Computed values

Crystal, Case, Theory, Remark, "Polymorph energy of the bulk from which the slab was cut, measured from the monoclinic (P21/c) bulk [meV per cation]"
vacuum-separated HfO2 (001) slab containing 4 cation planes and constructed from the tetragonal structure (space group P42/nmc), "indexed on a 3.6 × 3.6 × 5.2 Å cell, with 2 H2O taken up on each face per 25 Å² cell", r2SCAN+rVV10, not checked against measurements, 127.8
a free-standing (201) film of 3 cation layers cut from antipolar orthorhombic (Pbca) Hf0.5Zr0.5O2, "indexed on a 10.0 × 5.2 × 5.1 Å cell, Hf and Zr in alternate planes, bare", HSE06 on r2SCAN+rVV10 geometries, not checked against measurements, 55.4
"slab model of the orthorhombic Pbcn ZrO2 (101) surface (free-standing, 5 cation layers)", "indexed on a 5.0 × 5.6 × 5.2 Å cell, bare", LDA on r2SCAN+rVV10 geometries, not checked against measurements, 198.1